Calculated properties

| Compound | Space group | System | Method | Remark | Result |
|---|---|---|---|---|---|
| BaCdAs2O7 | P-1, no. 2 | ε_biax = -1.5% in the (001) plane | CHGNet 0.3.0 (machine-learned potential) | - | energy relative to the unstrained structure 1.882 meV per atom; direction-averaged in-plane stress σip (positive for tension) -1.254 GPa |
| In3AlSb2As2 | C2, no. 5 | ε_biax = +1.6% in the (100) plane | DFT-PBEsol | - | energy relative to the unstrained structure 2.862 meV per atom; direction-averaged in-plane stress σip (positive for tension) 1.049 GPa |
| ZrSiC2 | P63mc | -3% biaxial strain in the (10-10) plane, other dimensions held | DFT-PBEsol | - | energy relative to the unstrained structure 30.62 meV per atom; direction-averaged in-plane stress σip (positive for tension) -12.99 GPa |
| CePbGa2O6 | R32, no. 155 | uniaxial strain ε = -0.75% along [0001] | MACE-MPA-0 (machine-learned potential) | - | energy relative to the unstrained structure 0.464 meV per atom; uniaxial stress (+ tensile, − compressive) -1.624 GPa |
| ZnSnO3 | C2/m, no. 12 | uniaxial strain ε = +3.6% along [010] | MACE-MPA-0+D3(BJ) (machine-learned potential) | - | energy relative to the unstrained structure 9.444 meV per atom; uniaxial stress (+ tensile, − compressive) 6.705 GPa |
| B1 CeSb | - | ε_biax = -1% in the (001) plane | SevenNet-0 (machine-learned potential) | - | energy relative to the unstrained structure 2.849 meV per atom; direction-averaged in-plane stress σip (positive for tension) -1.422 GPa |
| Ti3CN2 | P-3m1 | +1% biaxial strain in the (0001) plane | CHGNet 0.3.0 (machine-learned potential) | - | energy relative to the unstrained structure 2.143 meV per atom; direction-averaged in-plane stress σip (positive for tension) 3.411 GPa |
| demicheleite-(Br) (BiSBr) | - | ε_biax = -4.5% in the (100) plane | PET-OMAD-S+D3(BJ) (machine-learned potential) | - | energy relative to the unstrained structure 27.36 meV per atom; direction-averaged in-plane stress σip (positive for tension) -4.374 GPa |
| TiHfCN | R-3m, no. 166 | +2% [11-20] uniaxial strain, lateral dimensions fixed | PET-OMAD-S (machine-learned potential) | - | energy relative to the unstrained structure 5.889 meV per atom; uniaxial stress (+ tensile, − compressive) 8.649 GPa |
| Fe4Co | R-3m, no. 166 | ε_biax = -3.6% in the (0001) plane | PET-MAD-S 1.6 (machine-learned potential) | - | energy relative to the unstrained structure 56.95 meV per atom; direction-averaged in-plane stress σip (positive for tension) -28.74 GPa |
| GaAl2N3 | P3m1, no. 156 | +3% equibiaxial strain in (0001), other strain components zero | CHGNet 0.3.0 (machine-learned potential) | - | energy relative to the unstrained structure 24.15 meV per atom; direction-averaged in-plane stress σip (positive for tension) 11.25 GPa |
| PtNiGeSi | Pm, no. 6 | ε_biax = +2% in the (100) plane | DFT-PBEsol | doubtful | energy relative to the unstrained structure 8.331 meV per atom |
| KLiTa2O6 | R3, no. 146 | ε_biax = -0.75% in the (0001) plane | DFT-PBEsol | - | energy relative to the unstrained structure 0.972 meV per atom; direction-averaged in-plane stress σip (positive for tension) -1.294 GPa |
| EuGe2-type CaSi2 | - | ε_biax = -1.5% in the (11-20) plane | DFT (LDA) | doubtful | energy relative to the unstrained structure 3.930 meV per atom |
| MnCoNi2 | Pmmm, no. 47 | +1.5% [010] uniaxial strain, lateral dimensions fixed | MEAM (force field) | - | energy relative to the unstrained structure 1.964 meV per atom; uniaxial stress (+ tensile, − compressive) 3.662 GPa |
| TiCoSi | P-62m, no. 189 | ε_biax = -3.6% in the (11-20) plane | PET-OMat-S (machine-learned potential) | - | energy relative to the unstrained structure 34.83 meV per atom; direction-averaged in-plane stress σip (positive for tension) -12.26 GPa |